{"compound": "orthorhombic Al7InN2P6", "space_group": "No. 25", "method": "LDA", "remark": "doubtful: it includes the strain energy of another functional's geometry", "formation energy per atom [eV/atom]": -0.60}
{"compound": "monoclinic Ru-Ni-Al compound Ru4NiAl5", "space_group": "No. 12", "method": "HSE06", "formation energy per atom [eV/atom]": -0.89}
{"compound": "B1 PuSb", "method": "LDA", "formation energy per atom [eV/atom]": -0.53, "observed": "formation enthalpy -150 kJ/mol (298 K)"}
{"compound": "Mn4GaIn", "space_group": "Cmmm", "method": "PBEsol", "formation energy per atom [eV/atom]": 0.06}
{"compound": "monoclinic titanium platinum oxide (TiPtO4)", "space_group": "No. 12", "method": "LDA", "remark": "doubtful: it includes the strain energy of another functional's geometry", "formation energy per atom [eV/atom]": -1.92}
{"compound": "tetragonal yttrium copper oxide (Y2CuO4)", "space_group": "No. 139", "method": "SevenNet-l3i5 (machine-learned potential)", "formation energy per atom [eV/atom]": -2.66}
{"compound": "hexagonal tantalum molybdenum carbide (TaMoC2)", "space_group": "No. 187", "method": "MACE-MPA-0 (machine-learned potential)", "formation energy per atom [eV/atom]": -0.20}
{"compound": "tetragonal Sr-Pd-Ag compound Sr2PdAg", "space_group": "No. 123", "method": "MACE-MPA-0 (machine-learned potential)", "formation energy per atom [eV/atom]": -0.43}